Relaxed structures from a DFT study of Ar at the coincidence interface of Mo(001) with TiN(001)

They can include metastable forms and reference structures, such as a clean host or a free molecule. Learned potentials proposed many of the starting structures, and made any amorphous part.

A slab (ArMo73N36Ti36), relaxed in r2SCAN with the first 26 atoms held:
146
Lattice="6.3013 6.3013 0 -6.3013 6.3013 0 0 0 35.49" pbc="T T F"
Ti 0.128 2.231 12.841
N -2.032 6.373 12.768
Ti 2.118 4.221 12.874
Ti 0.077 6.375 12.884
Ti -2.03 8.482 12.884
Ti 2.101 8.51 12.869
Ti 0.106 10.506 12.869
Ti -2.035 4.213 12.968
N -4.114 4.291 12.956
N 0.045 4.298 12.969
N 4.235 4.281 12.975
N 2.178 6.338 12.975
Ti -4.191 6.37 12.968
Ti 4.269 6.372 12.971
N 0.043 8.448 12.971
N -4.107 8.45 12.969
N 0.029 0.049 13.082
N -2.054 2.132 13.082
Mo -3.588 4.816 15.112
Mo -0.289 4.812 15.117
Mo 2.977 5.08 15.126
Mo -3.592 8.115 15.117
Mo -0.277 8.128 15.126
Mo -0.518 1.585 15.201
Mo 3.044 7.966 15.172
Mo -0.438 11.449 15.172
N 0.052 2.156 6.526
N -2.043 4.259 6.495
N 2.16 4.264 6.509
N -4.146 6.362 6.495
N 0.057 6.361 6.499
N 4.258 6.361 6.512
N -2.044 8.463 6.498
N 2.162 8.458 6.517
N 0.053 10.567 6.517
Ti 0.056 0.059 6.685
Ti -2.044 2.161 6.684
Ti 2.157 2.159 6.675
Ti -4.143 4.262 6.677
Ti 0.055 4.263 6.675
Ti 4.256 4.261 6.679
Ti -2.044 6.361 6.652
Ti 2.158 6.36 6.679
Ti 0.056 8.46 6.673
N -2.044 6.361 8.646
N 0.056 0.06 8.691
N -2.043 2.16 8.691
Ti 0.06 2.164 8.718
N 2.158 2.157 8.674
N -4.142 4.264 8.68
Ti -2.045 4.257 8.668
N 0.053 4.262 8.674
Ti 2.15 4.254 8.69
N 4.259 4.261 8.678
Ti -4.149 6.361 8.669
Ti 0.061 6.362 8.677
N 2.157 6.363 8.679
Ti 4.259 6.363 8.692
Ti -2.043 8.465 8.676
N 0.055 8.46 8.669
Ti 2.151 8.468 8.702
Ti 0.062 10.557 8.701
Ti 0.039 0.058 10.83
Ti -2.046 2.143 10.833
N 0.057 2.161 10.809
N -2.043 4.249 10.832
Ti -4.12 4.285 10.791
Ti 0.038 4.279 10.782
N 2.155 4.259 10.807
Ti 4.254 4.294 10.809
Ti -2.057 6.348 10.799
N -4.156 6.362 10.831
N 0.064 6.363 10.81
Ti 2.19 6.358 10.807
Ti -4.126 8.443 10.782
N -2.042 8.47 10.811
Ti 0.046 8.452 10.77
N 2.158 8.463 10.813
N 0.058 10.563 10.813
N 4.263 6.367 10.854
Mo 1.243 3.347 16.614
Mo -1.914 6.491 16.564
Mo 1.224 6.499 16.614
Mo -1.906 9.629 16.614
Mo 1.233 9.638 16.626
Mo -1.908 3.366 16.655
Mo -5.04 6.497 16.655
Mo 4.383 6.487 16.808
Mo -3.48 4.925 18.233
Mo -0.337 4.93 18.23
Mo 2.802 4.906 18.234
Mo -3.475 8.069 18.23
Mo -0.343 8.062 18.228
Mo 2.796 8.079 18.247
Mo -0.326 11.202 18.248
Mo -0.325 1.78 18.256
Mo 1.24 3.345 19.794
Mo -1.911 3.353 19.81
Mo -5.053 6.494 19.81
Mo -1.91 6.496 19.769
Mo 1.231 6.491 19.795
Mo -1.915 9.637 19.796
Mo 1.238 9.644 19.81
Mo 4.39 6.494 19.855
Mo -0.335 1.77 21.389
Mo -3.486 4.92 21.376
Mo -0.336 4.92 21.379
Mo 2.813 4.918 21.384
Mo -3.486 8.07 21.379
Mo -0.338 8.068 21.375
Mo 2.813 8.071 21.383
Mo -0.335 11.219 21.383
Mo 1.24 3.344 22.938
Mo -1.912 6.494 22.942
Mo -1.914 3.342 22.971
Mo -5.064 6.492 22.971
Mo 1.241 6.498 22.966
Mo 4.39 6.494 22.976
Mo -1.909 9.646 22.966
Mo 1.239 9.645 22.982
Mo -0.347 1.758 24.527
Mo -3.498 4.909 24.511
Mo -0.343 4.927 24.524
Mo 2.825 4.931 24.525
Mo -3.479 8.063 24.524
Mo -0.327 8.079 24.517
Mo 2.805 8.079 24.51
Mo -0.328 11.212 24.512
Mo 1.24 3.345 26.06
Mo -1.916 6.491 26.107
Mo 1.239 6.523 26.149
Mo 4.388 6.496 26.147
Mo -1.939 3.345 26.154
Mo -5.062 6.469 26.153
Mo -1.883 9.645 26.151
Mo 1.242 9.648 26.198
Mo -3.377 5.023 27.531
Mo -0.471 7.926 27.541
Mo 2.857 8.026 27.511
Mo -0.394 11.283 27.514
Mo -0.249 1.85 27.594
Mo 2.738 4.837 27.592
Mo -0.255 4.857 27.598
Mo -3.549 8.151 27.599
Mo 1.245 3.348 28.989
Ar 1.253 3.382 31.814

A slab (ArMo73N36Ti36), relaxed in r2SCAN with the first 26 atoms held:
146
Lattice="6.3013 6.3013 0 -6.3013 6.3013 0 0 0 35.49" pbc="T T F"
Ti 0.128 2.231 12.841
N -2.032 6.373 12.768
Ti 2.118 4.221 12.874
Ti 0.077 6.375 12.884
Ti -2.03 8.482 12.884
Ti 2.101 8.51 12.869
Ti 0.106 10.506 12.869
Ti -2.035 4.213 12.968
N -4.114 4.291 12.956
N 0.045 4.298 12.969
N 4.235 4.281 12.975
N 2.178 6.338 12.975
Ti -4.191 6.37 12.968
Ti 4.269 6.372 12.971
N 0.043 8.448 12.971
N -4.107 8.45 12.969
N 0.029 0.049 13.082
N -2.054 2.132 13.082
Mo -3.588 4.816 15.112
Mo -0.289 4.812 15.117
Mo 2.977 5.08 15.126
Mo -3.592 8.115 15.117
Mo -0.277 8.128 15.126
Mo -0.518 1.585 15.201
Mo 3.044 7.966 15.172
Mo -0.438 11.449 15.172
N 0.052 2.156 6.526
N -2.043 4.259 6.495
N 2.16 4.264 6.509
N -4.146 6.362 6.495
N 0.057 6.362 6.499
N 4.258 6.361 6.512
N -2.044 8.463 6.498
N 2.162 8.458 6.517
N 0.053 10.567 6.517
Ti 0.056 0.059 6.685
Ti -2.045 2.161 6.684
Ti 2.158 2.158 6.675
Ti -4.143 4.263 6.677
Ti 0.055 4.262 6.675
Ti 4.256 4.261 6.679
Ti -2.044 6.361 6.653
Ti 2.158 6.36 6.679
Ti 0.056 8.46 6.673
N -2.044 6.361 8.646
N 0.056 0.06 8.691
N -2.043 2.16 8.691
Ti 0.06 2.164 8.718
N 2.158 2.157 8.674
N -4.142 4.264 8.68
Ti -2.045 4.257 8.668
N 0.053 4.262 8.674
Ti 2.15 4.254 8.69
N 4.259 4.261 8.679
Ti -4.149 6.361 8.669
Ti 0.061 6.362 8.677
N 2.157 6.363 8.679
Ti 4.259 6.363 8.692
Ti -2.043 8.465 8.676
N 0.055 8.46 8.669
Ti 2.152 8.468 8.702
Ti 0.063 10.557 8.701
Ti 0.039 0.058 10.83
Ti -2.046 2.143 10.833
N 0.057 2.162 10.809
N -2.043 4.249 10.832
Ti -4.12 4.285 10.791
Ti 0.038 4.279 10.782
N 2.155 4.259 10.808
Ti 4.254 4.294 10.808
Ti -2.057 6.348 10.798
N -4.156 6.362 10.831
N 0.064 6.363 10.81
Ti 2.19 6.358 10.807
Ti -4.126 8.443 10.782
N -2.042 8.47 10.811
Ti 0.046 8.452 10.77
N 2.158 8.463 10.813
N 0.058 10.563 10.813
N 4.263 6.367 10.853
Mo 1.243 3.346 16.614
Mo -1.914 6.49 16.563
Mo 1.224 6.498 16.614
Mo -1.906 9.629 16.614
Mo 1.232 9.637 16.625
Mo -1.908 3.365 16.655
Mo -5.04 6.497 16.655
Mo 4.383 6.487 16.808
Mo -3.48 4.924 18.234
Mo -0.337 4.929 18.229
Mo 2.802 4.905 18.234
Mo -3.475 8.068 18.23
Mo -0.343 8.061 18.228
Mo 2.796 8.078 18.247
Mo -0.326 11.201 18.247
Mo -0.325 1.778 18.256
Mo 1.24 3.343 19.793
Mo -1.912 3.352 19.81
Mo -5.053 6.492 19.809
Mo -1.91 6.495 19.765
Mo 1.231 6.49 19.795
Mo -1.915 9.635 19.796
Mo 1.238 9.642 19.808
Mo 4.389 6.492 19.856
Mo -0.336 1.767 21.39
Mo -3.487 4.917 21.378
Mo -0.336 4.918 21.378
Mo 2.814 4.916 21.384
Mo -3.486 8.069 21.378
Mo -0.337 8.067 21.376
Mo 2.813 8.069 21.383
Mo -0.335 11.217 21.383
Mo 1.239 3.342 22.939
Mo -1.912 6.492 22.932
Mo -1.915 3.338 22.97
Mo -5.067 6.488 22.971
Mo 1.242 6.496 22.966
Mo 4.39 6.492 22.982
Mo -1.909 9.646 22.968
Mo 1.239 9.643 22.982
Mo -0.351 1.749 24.529
Mo -3.501 4.904 24.518
Mo -0.337 4.919 24.519
Mo 2.83 4.932 24.528
Mo -3.485 8.067 24.519
Mo -0.323 8.081 24.517
Mo 2.808 8.074 24.508
Mo -0.331 11.211 24.511
Mo 1.24 3.34 26.062
Mo -1.913 6.493 26.072
Mo -1.941 3.343 26.154
Mo -5.062 6.463 26.157
Mo 1.238 6.52 26.151
Mo 4.391 6.49 26.166
Mo -1.881 9.642 26.159
Mo 1.238 9.643 26.19
Mo 2.833 8.045 27.505
Mo -0.345 11.229 27.518
Mo -0.253 1.859 27.59
Mo 2.72 4.834 27.59
Mo -0.275 4.855 27.601
Mo -3.299 5.104 27.566
Mo -0.52 7.874 27.566
Mo -3.549 8.133 27.602
Mo 1.235 3.345 28.985
Ar -0.231 11.106 30.59

A slab (ArMo74N36Ti36), relaxed in r2SCAN with the first 26 atoms held:
147
Lattice="6.3013 6.3013 0 -6.3013 6.3013 0 0 0 35.49" pbc="T T F"
Ti 0.128 2.231 12.841
N -2.032 6.373 12.768
Ti 2.118 4.221 12.874
Ti 0.077 6.375 12.884
Ti -2.03 8.482 12.884
Ti 2.101 8.51 12.869
Ti 0.106 10.506 12.869
Ti -2.035 4.213 12.968
N -4.114 4.291 12.956
N 0.045 4.298 12.969
N 4.235 4.281 12.975
N 2.178 6.338 12.975
Ti -4.191 6.37 12.968
Ti 4.269 6.372 12.971
N 0.043 8.448 12.971
N -4.107 8.45 12.969
N 0.029 0.049 13.082
N -2.054 2.132 13.082
Mo -3.588 4.816 15.112
Mo -0.289 4.812 15.117
Mo 2.977 5.08 15.126
Mo -3.592 8.115 15.117
Mo -0.277 8.128 15.126
Mo -0.518 1.585 15.201
Mo 3.044 7.966 15.172
Mo -0.438 11.449 15.172
N 0.052 2.156 6.526
N -2.043 4.259 6.495
N 2.16 4.264 6.509
N -4.146 6.362 6.495
N 0.057 6.362 6.499
N 4.257 6.361 6.512
N -2.044 8.463 6.498
N 2.162 8.458 6.517
N 0.053 10.567 6.518
Ti 0.056 0.06 6.684
Ti -2.045 2.161 6.684
Ti 2.158 2.158 6.675
Ti -4.143 4.263 6.677
Ti 0.055 4.262 6.675
Ti 4.256 4.261 6.679
Ti -2.044 6.361 6.652
Ti 2.158 6.36 6.679
Ti 0.056 8.46 6.673
N -2.045 6.361 8.646
N 0.056 0.06 8.691
N -2.043 2.16 8.691
Ti 0.06 2.164 8.717
N 2.158 2.157 8.674
N -4.142 4.264 8.68
Ti -2.045 4.257 8.668
N 0.053 4.262 8.674
Ti 2.15 4.254 8.69
N 4.258 4.261 8.679
Ti -4.149 6.361 8.668
Ti 0.061 6.362 8.676
N 2.157 6.363 8.679
Ti 4.259 6.363 8.692
Ti -2.043 8.465 8.676
N 0.055 8.46 8.669
Ti 2.152 8.468 8.702
Ti 0.062 10.557 8.701
Ti 0.039 0.058 10.831
Ti -2.046 2.143 10.833
N 0.057 2.161 10.809
N -2.043 4.249 10.832
Ti -4.121 4.285 10.791
Ti 0.038 4.279 10.782
N 2.155 4.259 10.808
Ti 4.254 4.294 10.809
Ti -2.057 6.348 10.799
N -4.156 6.362 10.831
N 0.064 6.363 10.81
Ti 2.19 6.358 10.807
Ti -4.126 8.443 10.782
N -2.042 8.47 10.811
Ti 0.046 8.452 10.77
N 2.158 8.463 10.813
N 0.058 10.563 10.813
N 4.263 6.367 10.853
Mo 1.242 3.347 16.614
Mo -1.913 6.491 16.564
Mo 1.224 6.498 16.614
Mo -1.906 9.628 16.61
Mo 1.232 9.637 16.626
Mo -1.909 3.366 16.652
Mo -5.039 6.496 16.652
Mo 4.383 6.487 16.807
Mo -3.48 4.924 18.234
Mo -0.338 4.931 18.23
Mo 2.801 4.907 18.233
Mo -3.475 8.068 18.231
Mo -0.343 8.061 18.228
Mo 2.795 8.078 18.247
Mo -0.327 11.201 18.25
Mo -0.325 1.779 18.258
Mo 1.24 3.344 19.793
Mo -1.911 3.352 19.804
Mo -5.054 6.492 19.8
Mo -1.912 6.495 19.769
Mo 1.231 6.491 19.797
Mo -1.915 9.637 19.788
Mo 1.238 9.644 19.807
Mo 4.39 6.493 19.855
Mo -0.336 1.769 21.393
Mo -3.486 4.918 21.382
Mo -0.337 4.92 21.38
Mo 2.812 4.916 21.384
Mo -3.486 8.068 21.384
Mo -0.341 8.068 21.375
Mo 2.814 8.069 21.384
Mo -0.335 11.217 21.39
Mo 1.239 3.345 22.943
Mo -5.064 6.492 22.945
Mo -1.913 3.342 22.96
Mo -1.911 6.492 22.951
Mo 1.24 6.497 22.977
Mo 4.389 6.492 22.976
Mo -1.912 9.644 22.955
Mo 1.238 9.641 22.98
Mo -0.358 1.769 24.529
Mo -3.483 4.903 24.528
Mo -0.341 4.935 24.527
Mo 2.814 4.931 24.525
Mo -3.464 8.067 24.528
Mo -0.328 8.067 24.511
Mo 2.802 8.069 24.512
Mo -0.339 11.203 24.528
Mo -1.933 3.334 26.144
Mo 1.239 3.352 26.066
Mo -5.062 6.482 26.065
Mo -1.892 6.503 26.138
Mo 4.367 6.503 26.142
Mo -1.89 9.634 26.139
Mo 1.238 6.51 26.176
Mo 1.239 9.626 26.179
Mo -0.467 8.066 27.526
Mo 2.931 8.067 27.524
Mo -0.268 4.829 27.595
Mo 2.742 4.816 27.596
Mo -3.555 5.013 27.595
Mo -3.572 8.069 27.65
Mo -0.268 11.317 27.596
Mo -0.247 1.772 27.651
Mo 1.237 3.368 29.006
Mo -5.062 6.481 28.987
Ar 1.245 3.822 31.81

A slab (ArMo73N36Ti36), relaxed in r2SCAN with the first 26 atoms held:
146
Lattice="6.3013 6.3013 0 -6.3013 6.3013 0 0 0 35.49" pbc="T T F"
Ti 0.128 2.231 12.841
N -2.032 6.373 12.768
Ti 2.118 4.221 12.874
Ti 0.077 6.375 12.884
Ti -2.03 8.482 12.884
Ti 2.101 8.51 12.869
Ti 0.106 10.506 12.869
Ti -2.035 4.213 12.968
N -4.114 4.291 12.956
N 0.045 4.298 12.969
N 4.235 4.281 12.975
N 2.178 6.338 12.975
Ti -4.191 6.37 12.968
Ti 4.269 6.372 12.971
N 0.043 8.448 12.971
N -4.107 8.45 12.969
N 0.029 0.049 13.082
N -2.054 2.132 13.082
Mo -3.588 4.816 15.112
Mo -0.289 4.812 15.117
Mo 2.977 5.08 15.126
Mo -3.592 8.115 15.117
Mo -0.277 8.128 15.126
Mo -0.518 1.585 15.201
Mo 3.044 7.966 15.172
Mo -0.438 11.449 15.172
N 0.052 2.156 6.527
N -2.043 4.259 6.495
N 2.16 4.264 6.509
N -4.146 6.362 6.495
N 0.057 6.362 6.499
N 4.258 6.362 6.512
N -2.044 8.463 6.498
N 2.162 8.458 6.517
N 0.053 10.567 6.517
Ti 0.056 0.059 6.684
Ti -2.045 2.161 6.684
Ti 2.158 2.158 6.675
Ti -4.143 4.263 6.677
Ti 0.055 4.262 6.675
Ti 4.256 4.261 6.678
Ti -2.044 6.361 6.652
Ti 2.158 6.36 6.679
Ti 0.056 8.46 6.673
N -2.045 6.361 8.646
N 0.056 0.06 8.691
N -2.043 2.16 8.691
Ti 0.06 2.164 8.718
N 2.158 2.157 8.674
N -4.142 4.264 8.68
Ti -2.045 4.257 8.668
N 0.053 4.262 8.674
Ti 2.15 4.254 8.69
N 4.259 4.261 8.679
Ti -4.149 6.361 8.668
Ti 0.061 6.362 8.676
N 2.157 6.363 8.679
Ti 4.259 6.363 8.691
Ti -2.043 8.465 8.676
N 0.055 8.46 8.669
Ti 2.152 8.468 8.702
Ti 0.062 10.557 8.701
Ti 0.039 0.058 10.831
Ti -2.046 2.144 10.833
N 0.057 2.162 10.809
N -2.043 4.249 10.832
Ti -4.121 4.285 10.79
Ti 0.038 4.279 10.782
N 2.155 4.259 10.808
Ti 4.254 4.294 10.809
Ti -2.057 6.348 10.798
N -4.156 6.362 10.831
N 0.064 6.363 10.81
Ti 2.19 6.358 10.807
Ti -4.126 8.443 10.781
N -2.042 8.47 10.811
Ti 0.047 8.452 10.768
N 2.159 8.463 10.813
N 0.058 10.563 10.813
N 4.263 6.367 10.853
Mo 1.242 3.347 16.613
Mo -1.912 6.491 16.561
Mo 1.224 6.499 16.61
Mo -1.906 9.627 16.606
Mo 1.232 9.636 16.619
Mo -1.909 3.366 16.651
Mo -5.039 6.496 16.651
Mo 4.384 6.487 16.805
Mo -3.48 4.926 18.24
Mo -0.336 4.929 18.228
Mo 2.802 4.906 18.237
Mo -3.474 8.068 18.23
Mo -0.342 8.061 18.235
Mo 2.797 8.078 18.245
Mo -0.326 11.202 18.248
Mo -0.325 1.779 18.258
Mo 1.24 3.343 19.793
Mo -1.91 3.352 19.802
Mo -5.055 6.493 19.8
Mo -1.91 6.496 19.763
Mo 1.233 6.49 19.793
Mo -1.914 9.636 19.783
Mo 1.239 9.645 19.8
Mo 4.391 6.493 19.854
Mo -0.337 1.771 21.387
Mo -3.485 4.919 21.396
Mo -0.337 4.921 21.375
Mo 2.813 4.916 21.399
Mo -3.484 8.068 21.379
Mo -0.337 8.068 21.394
Mo 2.814 8.069 21.378
Mo -0.336 11.218 21.384
Mo 1.239 3.346 22.946
Mo -5.063 6.491 22.947
Mo -1.907 6.498 22.933
Mo -1.907 9.639 22.939
Mo -1.918 3.345 22.956
Mo 1.236 6.5 22.963
Mo 4.385 6.491 22.971
Mo 1.235 9.638 22.965
Mo -0.364 1.769 24.514
Mo -3.485 4.905 24.547
Mo -0.344 4.944 24.517
Mo 2.814 4.932 24.545
Mo -3.451 8.069 24.523
Mo 2.797 8.07 24.495
Mo -0.344 11.195 24.517
Mo -0.323 8.068 24.584
Mo -1.936 3.333 26.143
Mo 1.224 3.345 26.063
Mo -5.078 6.491 26.063
Mo -1.903 6.488 26.093
Mo 1.257 6.489 26.135
Mo 4.365 6.506 26.144
Mo -1.902 9.649 26.093
Mo 1.257 9.648 26.134
Mo 2.84 8.071 27.501
Mo -0.248 1.773 27.623
Mo -0.327 4.821 27.572
Mo 2.769 4.79 27.595
Mo -3.525 5.042 27.599
Mo -3.579 8.067 27.64
Mo -0.322 11.324 27.571
Mo 1.246 3.352 28.971
Mo -5.049 6.488 28.969
Ar 2.41 8.064 30.466

A slab (ArMo74N36Ti36), relaxed in r2SCAN with the first 26 atoms held:
147
Lattice="6.3013 6.3013 0 -6.3013 6.3013 0 0 0 35.49" pbc="T T F"
Ti 0.128 2.231 12.841
N -2.032 6.373 12.768
Ti 2.118 4.221 12.874
Ti 0.077 6.375 12.884
Ti -2.03 8.482 12.884
Ti 2.101 8.51 12.869
Ti 0.106 10.506 12.869
Ti -2.035 4.213 12.968
N -4.114 4.291 12.956
N 0.045 4.298 12.969
N 4.235 4.281 12.975
N 2.178 6.338 12.975
Ti -4.191 6.37 12.968
Ti 4.269 6.372 12.971
N 0.043 8.448 12.971
N -4.107 8.45 12.969
N 0.029 0.049 13.082
N -2.054 2.132 13.082
Mo -3.588 4.816 15.112
Mo -0.289 4.812 15.117
Mo 2.977 5.08 15.126
Mo -3.592 8.115 15.117
Mo -0.277 8.128 15.126
Mo -0.518 1.585 15.201
Mo 3.044 7.966 15.172
Mo -0.438 11.449 15.172
Ar 0.069 4.237 3.359
N 0.052 2.155 6.527
N -2.044 4.259 6.496
N 2.162 4.264 6.51
N -4.146 6.362 6.495
N 0.057 6.363 6.499
N 4.257 6.361 6.512
N -2.044 8.463 6.498
N 2.162 8.458 6.517
N 0.053 10.567 6.518
Ti 0.056 0.059 6.685
Ti -2.045 2.161 6.685
Ti 2.158 2.158 6.676
Ti -4.144 4.262 6.677
Ti 0.055 4.262 6.67
Ti 4.257 4.261 6.679
Ti -2.045 6.361 6.653
Ti 2.158 6.361 6.68
Ti 0.056 8.46 6.673
N -2.045 6.361 8.646
N 0.056 0.061 8.691
N -2.044 2.16 8.691
Ti 0.06 2.166 8.716
N -4.141 4.264 8.68
Ti -2.043 4.257 8.667
N 0.053 4.262 8.675
Ti 2.149 4.254 8.689
N 4.258 4.261 8.679
Ti -4.149 6.36 8.669
Ti 0.061 6.36 8.675
N 2.158 6.363 8.679
Ti 4.26 6.363 8.692
N -4.143 8.458 8.674
Ti -2.043 8.466 8.676
N 0.055 8.46 8.669
Ti 2.151 8.468 8.702
Ti 0.062 10.557 8.702
Ti 0.039 0.058 10.831
Ti -2.045 2.144 10.833
N 0.057 2.161 10.809
N -2.044 4.249 10.832
Ti -4.121 4.285 10.791
Ti 0.038 4.279 10.782
N 2.156 4.259 10.807
Ti 4.254 4.294 10.809
Ti -2.057 6.348 10.799
N -4.156 6.362 10.831
N 0.064 6.363 10.81
Ti 2.19 6.358 10.807
Ti -4.127 8.443 10.782
N -2.042 8.47 10.811
Ti 0.046 8.452 10.77
N 2.159 8.463 10.813
N 0.058 10.563 10.813
N 4.263 6.367 10.853
Mo 1.242 3.347 16.614
Mo -1.913 6.491 16.564
Mo 1.224 6.498 16.614
Mo -1.906 9.628 16.611
Mo 1.232 9.637 16.626
Mo -1.909 3.366 16.653
Mo -5.039 6.496 16.652
Mo 4.383 6.487 16.807
Mo -3.48 4.924 18.234
Mo -0.338 4.931 18.23
Mo 2.801 4.907 18.233
Mo -3.475 8.068 18.231
Mo -0.343 8.061 18.228
Mo 2.795 8.078 18.247
Mo -0.327 11.201 18.25
Mo -0.325 1.779 18.258
Mo 1.24 3.344 19.793
Mo -1.911 3.352 19.804
Mo -5.054 6.492 19.8
Mo -1.912 6.495 19.769
Mo 1.231 6.491 19.797
Mo -1.915 9.637 19.788
Mo 1.238 9.644 19.807
Mo 4.39 6.492 19.855
Mo -0.336 1.769 21.393
Mo -3.486 4.918 21.382
Mo -0.337 4.92 21.38
Mo 2.812 4.916 21.384
Mo -3.486 8.068 21.384
Mo -0.341 8.068 21.375
Mo 2.814 8.069 21.384
Mo -0.335 11.217 21.39
Mo 1.238 3.345 22.943
Mo -5.064 6.492 22.945
Mo -1.914 3.342 22.96
Mo -1.911 6.493 22.95
Mo 1.239 6.497 22.977
Mo 4.389 6.493 22.976
Mo -1.912 9.645 22.954
Mo 1.238 9.641 22.98
Mo -0.358 1.769 24.528
Mo -3.484 4.903 24.528
Mo -0.341 4.936 24.527
Mo 2.814 4.931 24.525
Mo -3.464 8.067 24.528
Mo -0.328 8.068 24.511
Mo 2.802 8.069 24.512
Mo -0.339 11.203 24.528
Mo -1.934 3.334 26.143
Mo 1.239 3.354 26.066
Mo -5.063 6.482 26.066
Mo -1.892 6.503 26.14
Mo 4.366 6.503 26.144
Mo -1.89 9.634 26.137
Mo 1.237 6.511 26.177
Mo 1.239 9.626 26.179
Mo -0.467 8.068 27.526
Mo 2.931 8.069 27.524
Mo -0.247 1.771 27.649
Mo -0.27 4.829 27.593
Mo 2.743 4.816 27.595
Mo -3.554 5.012 27.595
Mo -3.573 8.068 27.648
Mo -0.269 11.316 27.596
Mo 1.236 3.359 28.992
Mo -5.062 6.479 28.99

A slab (ArMo73N36Ti36), relaxed in r2SCAN with the first 26 atoms held:
146
Lattice="6.3013 6.3013 0 -6.3013 6.3013 0 0 0 35.49" pbc="T T F"
Ti 0.128 2.231 12.841
N -2.032 6.373 12.768
Ti 2.118 4.221 12.874
Ti 0.077 6.375 12.884
Ti -2.03 8.482 12.884
Ti 2.101 8.51 12.869
Ti 0.106 10.506 12.869
Ti -2.035 4.213 12.968
N -4.114 4.291 12.956
N 0.045 4.298 12.969
N 4.235 4.281 12.975
N 2.178 6.338 12.975
Ti -4.191 6.37 12.968
Ti 4.269 6.372 12.971
N 0.043 8.448 12.971
N -4.107 8.45 12.969
N 0.029 0.049 13.082
N -2.054 2.132 13.082
Mo -3.588 4.816 15.112
Mo -0.289 4.812 15.117
Mo 2.977 5.08 15.126
Mo -3.592 8.115 15.117
Mo -0.277 8.128 15.126
Mo -0.518 1.585 15.201
Mo 3.044 7.966 15.172
Mo -0.438 11.449 15.172
N 0.052 2.156 6.526
N -2.043 4.259 6.495
N 2.16 4.264 6.509
N -4.146 6.362 6.495
N 0.057 6.362 6.499
N 4.258 6.362 6.512
N -2.044 8.463 6.499
N 2.162 8.458 6.517
N 0.053 10.567 6.517
Ti 0.056 0.059 6.685
Ti -2.045 2.161 6.684
Ti 2.158 2.158 6.675
Ti -4.143 4.263 6.677
Ti 0.055 4.262 6.675
Ti 4.256 4.261 6.679
Ti -2.044 6.361 6.653
Ti 2.158 6.36 6.679
Ti 0.056 8.46 6.673
N -2.044 6.361 8.646
N 0.056 0.06 8.691
N -2.043 2.16 8.691
Ti 0.06 2.164 8.718
N 2.158 2.157 8.674
N -4.142 4.264 8.68
Ti -2.045 4.257 8.668
N 0.053 4.262 8.674
Ti 2.15 4.254 8.69
N 4.259 4.261 8.679
Ti -4.149 6.361 8.669
Ti 0.061 6.362 8.677
N 2.157 6.363 8.679
Ti 4.259 6.363 8.692
Ti -2.043 8.465 8.676
N 0.055 8.46 8.669
Ti 2.152 8.468 8.702
Ti 0.063 10.557 8.701
Ti 0.039 0.058 10.83
Ti -2.046 2.143 10.833
N 0.057 2.162 10.809
N -2.043 4.249 10.832
Ti -4.12 4.285 10.791
Ti 0.038 4.279 10.782
N 2.155 4.259 10.808
Ti 4.254 4.294 10.808
Ti -2.057 6.348 10.798
N -4.156 6.362 10.831
N 0.064 6.363 10.81
Ti 2.19 6.358 10.807
Ti -4.126 8.443 10.782
N -2.042 8.47 10.811
Ti 0.046 8.452 10.77
N 2.158 8.463 10.813
N 0.058 10.563 10.813
N 4.263 6.367 10.853
Mo 1.242 3.346 16.614
Mo -1.914 6.49 16.563
Mo 1.224 6.498 16.614
Mo -1.907 9.629 16.614
Mo 1.232 9.638 16.625
Mo -1.909 3.365 16.655
Mo -5.04 6.497 16.655
Mo 4.383 6.487 16.808
Mo -3.481 4.924 18.233
Mo -0.337 4.93 18.23
Mo 2.802 4.906 18.234
Mo -3.475 8.068 18.23
Mo -0.344 8.062 18.228
Mo 2.796 8.079 18.247
Mo -0.326 11.201 18.247
Mo -0.325 1.779 18.256
Mo 1.239 3.344 19.794
Mo -1.912 3.352 19.81
Mo -5.054 6.493 19.809
Mo -1.91 6.495 19.767
Mo 1.231 6.49 19.795
Mo -1.915 9.636 19.796
Mo 1.238 9.643 19.809
Mo 4.389 6.493 19.856
Mo -0.336 1.768 21.39
Mo -3.487 4.918 21.377
Mo -0.337 4.918 21.379
Mo 2.813 4.916 21.384
Mo -3.486 8.069 21.379
Mo -0.338 8.067 21.375
Mo 2.812 8.07 21.383
Mo -0.336 11.217 21.383
Mo 1.239 3.342 22.938
Mo -1.913 6.492 22.937
Mo -1.915 3.34 22.971
Mo -5.066 6.489 22.97
Mo 1.241 6.496 22.966
Mo 4.389 6.493 22.979
Mo -1.91 9.645 22.967
Mo 1.238 9.643 22.982
Mo -0.35 1.753 24.528
Mo -3.5 4.906 24.516
Mo -0.34 4.922 24.522
Mo 2.827 4.931 24.527
Mo -3.483 8.065 24.522
Mo -0.326 8.079 24.517
Mo 2.806 8.075 24.51
Mo -0.33 11.21 24.51
Mo 1.238 3.342 26.061
Mo -1.914 6.491 26.088
Mo -1.941 3.343 26.155
Mo -5.063 6.466 26.153
Mo 1.238 6.52 26.151
Mo 4.388 6.493 26.157
Mo -1.884 9.642 26.154
Mo 1.239 9.644 26.194
Mo 2.839 8.039 27.507
Mo -0.367 11.252 27.508
Mo -0.253 1.85 27.593
Mo 2.731 4.834 27.593
Mo -0.266 4.851 27.6
Mo -3.335 5.071 27.55
Mo -0.496 7.902 27.554
Mo -3.552 8.14 27.6
Mo 1.241 3.343 28.992
Ar 1.269 3.363 31.828
